- Rh2NiGe (Fm-3m), neutral Ge-on-Rh antisite defect, 32-atom cell: r²SCAN electronic density of states near the Fermi level (within about 0.4 eV) 0.792 states/eV per atom, spin polarization P close to the Fermi level -47.90 %, total spin moment ms of the cell 7.811 Bohr magnetons, maximum spin magnetic moment on a single atom 0.743 Bohr magnetons
- Zr4NiCu (I422), neutral Ni vacancy, 24-atom cell: r²SCAN electronic density of states near the Fermi level (within about 0.4 eV) 1.113 states/eV per atom
- HfTi3Si4 (Pmc21), (010) surface, 10.1 Å film: HSE06 WF 4.00 eV
- PrCd2(10-10) surface (P6/mmm), 8.8 Å film: LDA (VWN) (remark: doubtful: it includes the strain energy of another functional's geometry) surface energy per unit area 1.32 J/m2
- Sc14Hf14Ir19Pd2 (P1), close pair: r²SCAN minimum Pd–Pd separation 3.137 angstrom
- HfW3Mo4N8 (Pm), C substituting for N (site 5 of 8), 12.5% C: optB88-vdW electronic density of states near the Fermi level (within about 0.4 eV) 0.378 states/eV per atom
- 4Hc-TaSe2 (P63mc), I substituting for Se (site 2 of 4), 1 in 24: r2SCAN+rVV10+SOC electronic density of states near the Fermi level (within about 0.4 eV) 0.592 states/eV per atom
- ordered Hf0.5Zr0.5PdCuAl (P-4m2), Al-site Si (site 1 of 2), 1 in 8: HSE06 electronic density of states near the Fermi level (within about 0.4 eV) 0.245 states/eV per atom
- V2MoAu(110) surface (P4/mmm), 6.6 Å film: r2SCAN+D3(BJ)+SOC electronic density of states near the Fermi level (within about 0.2 eV) 1.067 states/eV per atom
- CaV3Sb4 (Fmmm), Ge substituting for Sb (6-fold site), 1 in 16: r²SCAN a-axis lattice constant 5.591 angstrom, lattice parameter b 9.748 angstrom, c-axis length 23.98 angstrom, ⟨dNN⟩ (dopant site, 6-fold coordination) 2.599 angstrom, ΔV/V (per-atom volumes) -0.817 %
- Sr3Cd2P4 (C2/m), (010) surface, 4.3 Å film: r2SCAN+D3(BJ)-ATM electron affinity χ 2.47 eV
- Hf2Sn2Ge4SO15 (Cm), close pair: PET-OMat-S (machine-learned potential) (remark: doubtful: the cells may differ in a second way, such as a distortion that only some of them made, so their differences needn't come from the stated change) pair association energy (negative favors association) -0.788 eV
- Cu3Mo2O9 (P-1), O-site Br (site 3 of 9), 1 in 18: HISS computed width of the largest electronic gap close to EF 2.726 eV, computed E_LUMO − E_HOMO 1.172 eV, total spin moment ms of the cell 5 Bohr magnetons, maximum spin magnetic moment on a single atom 0.796 Bohr magnetons
- NbAu2 (P6/mmm), (10-10) surface, 12.0 Å film: PBEsol WF 5.40 eV
- ordered LaGa0.5Al3.5 (P-4m2): MS-PBEl formation energy per atom -0.39 eV/atom
- BaSnBi2 (Cmcm): MACE-MPA-0 (machine-learned potential) modulus of rigidity (Hill average) 6.86 GPa, modulus of elasticity (Hill average) 19.22 GPa, Hill-averaged Poisson ratio 0.401, polycrystalline longitudinal sound velocity 2.312 km s⁻¹, polycrystalline shear wave velocity 0.939 km s⁻¹, Debye temperature (elastic) 95.89 K
- HfTa3C2As2 (P3m1): MVS electronic density of states near the Fermi level (within about 0.4 eV) 0.250 states/eV per atom
- RhAuCuZn(110) surface (F-43m), 4.3 Å film: HSE06 WF 4.73 eV
- LiTl2GaF6 (P-3m1), neutral F vacancy, 30-atom cell, from the pure elements: r²SCAN energy of formation 5.61 eV
- TaCoAl2 (P4/mmm), neutral Al-on-Co antisite, 32-atom cell, from the pure elements: rev-vdW-DF2 (remark: doubtful: it includes the strain energy of another functional's geometry) energy of formation 2.03 eV
- YIrO4(001) surface (P21/c), 3.6 Å film: PBEsol surface energy per unit area 1.16 J/m2
- Sc4In2O (I4/mmm), neutral In-on-Sc antisite defect (10-fold site), 35-atom cell, from the pure elements: r2SCAN+D3(BJ) energy of formation 1.09 eV
- ordered Mg0.2Hg0.8S0.2Te0.8 (Imm2), neutral S vacancy defect, 50-atom cell, from the pure elements: HSE06 (remark: doubtful: it includes the strain energy of another functional's geometry) energy of formation 1.74 eV
- Nb7Ir6 (R-3m): PBEsol formation energy per atom -0.48 eV/atom
- Sc3ZnAl2 (P4/mmm), Zn-site Li, 1 in 4: OFR2 electronic density of states near the Fermi level (within about 0.4 eV) 0.588 states/eV per atom
- YTa3N6 (P21/m), As substituting for N (site 6 of 6), 1 in 24: PBEsol (remark: doubtful: the cell isn't fully relaxed) substitution energy E_sub 4.70 eV
- TiRh3In2 (P4/mmm): HSE12s mean atomic volume 15.7 A^3/atom
- BaCaZnN2 (I4mm): r2SCAN+SOC (remark: doubtful) hole conductivity effective mass (directional harmonic mean) 1.005 m_e
- Zr3Ni4Bi2Sb2 (Fmm2), neutral Bi-on-Zr antisite (site 1 of 2), 33-atom cell, from the pure elements: PET-OMat-S (machine-learned potential) energy of formation 2.84 eV
- W2Mo4C5Si (P3m1): rVV10 electronic density of states near the Fermi level (within about 0.4 eV) 0.345 states/eV per atom
- Ca2ScCu9 (C2/m): r²SCAN computed band gap 0.00 eV
- Pb5SnSe4S2 (P2/m): HSE06 mixing energy relative to Pb5SnS6 and Pb5SnSe6 in the P2/m structure 9.838 meV per atom